zinc-blende GeSi (space group F-43m), Y on Ge's site by r2SCAN with HSE06 band edges => spectral width of the emission at T = 300 K (e⁻ capture, initial q = 0) 0.25 eV
tetragonal Ca2Ge7O16 (space group P-4b2), vanadium atom occupying a germanium lattice site, Wyckoff site 4g, x = 0.37, y = 0.87, z = 0 by hybrid DFT (HSE06) => spectral width of the emission at T = 300 K (e⁻ capture, initial q = +1) 0.73 eV